Q: What does r2SCAN give for the asymmetric 12.7° tilt grain boundary about [110], (-6 6 7)/(-7 7 5) in CsCl-type RuAl (remark: not checked against measurements)?
A: The excess energy of the grain boundary per unit area is 1.38 J/m^2.

Task: estimate the RPBE result for the Σ21 (111) twist grain boundary in fluorite CoSi2 (remark: not checked against measurements; may include another fault beside the boundary; a lower structure may exist).
Answer: excess energy of the grain boundary per unit area 0.886 J/m^2

Task: estimate the PBEsol result for the [1-10] symmetric tilt boundary Σ11(332) in BCC molybdenum (remark: the same calculation in r2SCAN missed its lab check).
Answer: excess energy of the grain boundary per unit area 1.866 J/m^2

Q: What does PBEsol give for the asymmetric 21.8° grain boundary (1 -5 3)/(1 -17 5) (Σ21) in fcc Al (remark: not checked against measurements; sensitive to the k-points)?
A: The excess energy of the grain boundary per unit area is 0.47 J/m^2.

Q: What does RPBE give for the Σ31 (7-32)[11-2] symmetric tilt grain boundary in fcc Ir (remark: the same calculation in r2SCAN missed its lab check)?
A: The excess energy of the grain boundary per unit area is 1.555 J/m^2.

Task: estimate the HSE06 result for the (101)[010] symmetric tilt grain boundary in rutile TiO2 (remark: not checked against measurements; may depend on the cell's size; a lower structure may exist).
Answer: excess energy of the grain boundary per unit area 0.058 J/m^2

Task: estimate the PBEsol result for the Σ73 (1 1 12)[1-10] symmetric tilt grain boundary in bcc Ta (remark: the same calculation in r2SCAN missed its lab check).
Answer: excess energy of the grain boundary per unit area 0.999 J/m^2

Q: What does PBEsol give for the Σ3 [1-10] (77-2)/(1 1 10) asymmetrical tilt grain boundary in bcc tungsten (remark: the same calculation in r2SCAN missed its lab check)?
A: The excess energy of the grain boundary per unit area is 1.860 J/m^2.